crystal & space group & system & functional & remark & result & measured \\
\hline
cubic HfNiBi & F-43m & -3% isotropic strain within the (110) plane & PBEsol & - & lowest optical phonon at the zone centre (negative if imaginary) 130.8 cm⁻¹ & - \\
tetragonal Hf8Co2MgAg & I4/mmm & - & r2SCAN & - & density of states within about 0.4 eV of the Fermi level 0.613 states/eV per atom; spin polarisation near the Fermi level -6.11 %; highest zone-centre vibration of the computed cell 282.5 cm⁻¹; energy of mixing from Hf4CoAg and Hf4CoMg in the P4/mmm structure 4.746 meV/atom & - \\
tetragonal Y4Rh4PbSi3 & I4mm & - & PET-OMat-S (machine-learned potential) & - & volume 20.1 Å³ per atom & - \\
Mg2In3GaO8 & R-3m & - & HSEsol+SOC & - & theoretical band gap 3.52 eV & - \\
Zr2TiS3H3Br3 & Cm & - & rev-vdW-DF2 & - & volume 17.3 Å³ per atom & - \\
monoclinic Sc5Au & C2/m & - & PET-MAD-S 1.6 (machine-learned potential) & - & bulk modulus 62 GPa & - \\
CoFeSb & P4/nmm & - & PET-OMat-S (machine-learned potential) & without LO-TO splitting & highest zone-center phonon frequency 233 cm⁻¹ & - \\
Li2O & Fm-3m & - & mTASK & - & theoretical band gap 7.75 eV & band gap = 8.0 eV (single crystal) \\
tetragonal MgZr4Ag & P4/mmm & - & PBEsol & - & density of states within about 0.2 eV of the Fermi level 0.949 states/eV per atom; shear modulus (Hill average) 29.58 GPa; Young's modulus (Hill average) 78.27 GPa; elastic constant C11 121.3 GPa; elastic constant C12 29.57 GPa; elastic constant C13 66.11 GPa & - \\
tetragonal Ca2MgNSb & P4/mmm & - & LDA & - & volume 19.5 Å³ per atom & - \\
tetragonal ordered Zr0.5Ti0.5 & P4/mmm & - & PET-OMAD-S (machine-learned potential) & - & volume 19.3 Å³ per atom & - \\
Mn3Ge4S3Se4 & R3m & - & HSE06 & not the ground state & largest spin moment on one atom 4.622 μB & - \\
rhombohedral SrZrO3 & R-3c & - & LDA & doubtful: it includes the strain energy of another functional's geometry & formation energy -3.70 eV per atom & SrZrO3 (Pnma): formation enthalpy = -1767.3 kJ/mol (298 K) \\
Nb5Cu & P4/mmm & - & PBEsol & - & lowest optical phonon at the zone centre (negative if imaginary) 82.74 cm⁻¹ & - \\
orthorhombic Zr4Mo4Al3Ga & Amm2 & +1.2% isotropic strain within the (001) plane & r2SCAN & - & lowest optical phonon at the zone centre (negative if imaginary) 37.13 cm⁻¹ & - \\
KLaHf2O6 & C2/m & - & r2SCAN & - & mean electronic relative permittivity 3.129; long-wavelength refractive index (mean over directions) 1.769 & - \\
rhombohedral Cs2KInCl6 & R-3 & - & PBEsol & - & static dielectric constant 8.1 & - \\
A15 Nb3Bi & - & - & MS1 & - & volume 19.0 Å³ per atom & - \\
monoclinic As2O2S & C2/c & - & PBEsol & - & lowest optical phonon at the zone centre (negative if imaginary) 53.63 cm⁻¹; mean electronic relative permittivity 6.335; long-wavelength refractive index (mean over directions) 2.517 & - \\
tetragonal Cu5InGe & P4/mmm & - & r2SCAN & - & density of states within about 0.2 eV of the Fermi level 0.331 states/eV per atom & - \\
Zn5S2Se2Te & I-4m2 & - & DD-PBE0+SOC & - & theoretical smallest direct gap 1.937 eV & - \\
tetragonal Zr2TiNi & P4/mmm & - & LDA & - & density of states within about 0.2 eV of the Fermi level 0.938 states/eV per atom; mean Fermi velocity 3.002 10⁵ m/s; shear modulus (Hill average) 43.61 GPa; Young's modulus (Hill average) 118.0 GPa; elastic constant C11 209.7 GPa; elastic constant C12 85.81 GPa & - \\
monoclinic BaGa2O4 & P2_1 & - & vdW-DF2 & - & mean electron effective mass 0.37 electron masses & - \\
orthorhombic ZnLuNO & Pmma & - & r²SCAN+D4 & - & volume 13.3 Å³ per atom & - \\